First-principles data

With r²SCAN+D3(BJ), we obtain for AlGaN₂ (P3m1) (ordered P3m1 structure with 50% unlike-atom pairs) (remark: doubtful: it includes the strain energy of another functional's geometry) an E_rel (reference: P3m1 ordering, 25% unlike pairs) of 0.662 meV per atom.